Crystal, Symmetry, Case, Functional, Result, observed
HfTaNbC₂, #5, -, LDA, density of states within about 0.4 eV of the Fermi level 0.325 states/eV per atom, -
CoSn, #63, -, MS1, density of states within about 0.4 eV of the Fermi level 0.881 states/eV per atom, -
YCo₂P₂, #69, -, HSE06, density of states within about 0.4 eV of the Fermi level 0.219 states/eV per atom; spin polarisation near the Fermi level 6.27 %; largest spin moment on one atom 1.035 μB, -
Ta10AgAu, C2/m, -, rev-vdW-DF2, density of states within about 0.4 eV of the Fermi level 0.958 states/eV per atom, -
CaPdNiP₂, #22, -, rVV10, density of states within about 0.4 eV of the Fermi level 0.475 states/eV per atom, -
YZn₂Ga₂, #69, -, LDA, density of states within about 0.4 eV of the Fermi level 0.244 states/eV per atom, -
BaMgZn2Ge2, C2/m, -, r2SCAN+D3(BJ)-ATM, density of states within about 0.4 eV of the Fermi level 0.175 states/eV per atom, -
TaSnS2Se2, C2/m, -, r²SCAN, density of states within about 0.4 eV of the Fermi level 0.305 states/eV per atom, -
TaNbW₂Mo₈, #2, -, r2SCAN+SOC, density of states within about 0.4 eV of the Fermi level 0.471 states/eV per atom, -
InGa5PBi5, Pmm2, -, HSE06, density of states within about 0.4 eV of the Fermi level 0.063 states/eV per atom, -
indium antimonide (InSb), #63, ε_biax = +3.6% in the (010) plane, PBEsol, "density of states within about 0.4 eV of the Fermi level 0.425 states/eV per atom; energy relative to the unstrained cell 17.57 meV/atom; mean in-plane stress, positive in tension 2.111 GPa", -
BeCdSn₂Sb₃As, #8, -, PBEsol, density of states within about 0.4 eV of the Fermi level 0.122 states/eV per atom; shear modulus (Hill average) 25.24 GPa; Young's modulus (Hill average) 64.91 GPa; highest zone-centre vibration of the computed cell 492.1 cm⁻¹; energy of mixing from BeCdSn2As4 and BeCdSn2Sb4 in the I-42m structure 8.546 meV/atom; Poisson's ratio (Hill average) 0.286, -
ScZrTi2Sb2, I4mm, -, PBEsol, density of states within about 0.4 eV of the Fermi level 0.853 states/eV per atom; highest zone-centre vibration of the computed cell 294.1 cm⁻¹, -
Ni₆In₅Sn, #155, -, r²SCAN, density of states within about 0.4 eV of the Fermi level 0.508 states/eV per atom, -
Cd₃HgTl₄Cl₄, #121, ε_biax = -1.2% in the (001) plane, r²SCAN, "density of states within about 0.4 eV of the Fermi level 0.108 states/eV per atom; energy relative to the unstrained cell 1.203 meV/atom; mean in-plane stress, positive in tension -0.510 GPa", -
ZrTi₂AgN, #123, -, HSE06, density of states within about 0.4 eV of the Fermi level 0.508 states/eV per atom, -
TaMoSi4C6, P3m1, -, BLYP, density of states within about 0.4 eV of the Fermi level 0.332 states/eV per atom, -
Pd4Al3, Immm, -, PBEsol, density of states within about 0.4 eV of the Fermi level 0.376 states/eV per atom; shear modulus (Hill average) 46.76 GPa; Young's modulus (Hill average) 127.8 GPa; highest zone-centre vibration of the computed cell 343.9 cm⁻¹; Poisson's ratio (Hill average) 0.367; longitudinal speed of sound in a polycrystal 5.172 km/s, -
Hf₃ZrSe₅Te₃, #156, using the Hf₃TiSe₅Te₃ cell parameters, rev-vdW-DF2, density of states within about 0.4 eV of the Fermi level 0.230 states/eV per atom, -
FeCoNiZnN, Pmmm, -, HSE06, density of states within about 0.4 eV of the Fermi level 0.205 states/eV per atom; spin polarisation near the Fermi level -40.31 %; largest spin moment on one atom 2.711 μB, -
Sr2MgCdAl8, Immm, -, r²SCAN, density of states within about 0.4 eV of the Fermi level 0.454 states/eV per atom; highest zone-centre vibration of the computed cell 316.7 cm⁻¹; energy of mixing from SrMgAl4 and SrCdAl4 in the P6/mmm structure 0.555 meV/atom, -
MoB2, P63/mmc, -, r2SCAN-L, density of states within about 0.4 eV of the Fermi level 0.284 states/eV per atom, -
L10 MnPd, #123, "under uniaxial strain of +3% in the [001] direction, other dimensions fixed", rSCAN, density of states within about 0.4 eV of the Fermi level 0.344 states/eV per atom; largest spin moment on one atom 4.154 μB, "unstrained MnPd (CuAuI type, P4/mmm): ordered moment 4.4 μB (for Mn, 298 K, neutron diffraction)"
TaSnSe₂, #187, -, LAK, density of states within about 0.4 eV of the Fermi level 0.386 states/eV per atom, -
CuPb₂As₃, #9, "ε_biax = +3% in the (010) plane, all other strains zero", HISS+SOC, density of states within about 0.4 eV of the Fermi level 0.126 states/eV per atom, -
ordered Sr₀.₅Ca₀.₅Sb₂, #2, "ε_biax = +1% in the (001) plane, all other strains zero", r²SCAN, "density of states within about 0.4 eV of the Fermi level 0.254 states/eV per atom; energy relative to the unstrained cell 1.768 meV/atom; mean in-plane stress, positive in tension 0.902 GPa", -
Nb₆Pt₃CuNi₂, #12, under 10 GPa, PBEsol, density of states within about 0.4 eV of the Fermi level 0.642 states/eV per atom, -
Au3Ga3SSe5, Cm, on the lattice of In3Ga3SSe5, PBEsol+D3, density of states within about 0.4 eV of the Fermi level 0.315 states/eV per atom, -
CaMg₂Y₃Te₃Se₃, #8, -, LDA, density of states within about 0.4 eV of the Fermi level 0.469 states/eV per atom, -
Ta₅Ge, #10, -, r²SCAN, density of states within about 0.4 eV of the Fermi level 0.727 states/eV per atom, -
V₃CrB₂, #42, -, r²SCAN, density of states within about 0.4 eV of the Fermi level 0.617 states/eV per atom; highest zone-centre vibration of the computed cell 659.2 cm⁻¹, -
CoCu₇, #69, -, PBEsol, density of states within about 0.4 eV of the Fermi level 0.599 states/eV per atom; shear modulus (Hill average) 64.60 GPa; Young's modulus (Hill average) 172.4 GPa; highest zone-centre vibration of the computed cell 276.8 cm⁻¹; largest spin moment on one atom 1.397 μB; Poisson's ratio (Hill average) 0.334, -